Simulation summary

With HSE06, we obtain for tetragonal lithium cadmium scandium telluride (LiCd2ScTe4) (#121) a conduction-band effective mass of 0.44 mₑ. Calculations on orthorhombic zinc tin lead arsenide (Zn2SnPbAs4) (#40) (fixed Zn2SnGeAs4 cell) with r²SCAN yield a ⟨dNN⟩ of 2.449 Å and an average Pb-site bond length (4 nearest neighbors) of 2.658 Å. Calculations on hexagonal potassium tin arsenide (KSnAs) (#186) (+1% (10-10) biaxial strain) with SCAN yield a conduction-band effective mass of 0.10 mₑ. With PBEsol, we obtain for MgCd2Zn4Te7 (R3m) (at 2 GPa) a harmonic mean of the directional hole effective masses of 0.250 mₑ. Calculations on hexagonal BaBi intermetallic (#194) with vdW-DF-C09 yield a compression modulus of 32 GPa. With MACE-MPA-0 (machine-learned potential), we obtain for tetragonal YHfPt6 intermetallic (#123) a compression modulus of 218 GPa. Calculations on monoclinic tetraphosphorus nonasulfide (#14) (-1% uniaxial strain parallel to [100]) with DD-r2SCANH yield a calculated electronic band gap of 4.1 eV. Calculations on BaIn2O4 (R-3m) with rev-vdW-DF2 yield a ΔEf of -2.0 eV atom⁻¹. With HSE06, we obtain for Ca2AuCu4As3 (P-4m2) (+1.2% biaxial strain in the (001) plane) a DOS near EF (about ±0.2 eV) of 0.185 states/eV per atom. With rev-vdW-DF2, we obtain for monoclinic zirconium molybdenum tin selenide (ZrMo2SnSe8) (#10) a ΔEf of -0.5 eV atom⁻¹. Calculations on rhombohedral iridium ruthenium selenide (Ir3RuSe8) (#148) with SevenNet-0 (machine-learned potential) yield a lowest zone-centre optic mode frequency (negative when imaginary) of 42.10 cm⁻¹. With HISS, we obtain for hexagonal dirubidium uranium hexafluoride (#189) a magnetic moment per atom of 0.2 μB per atom.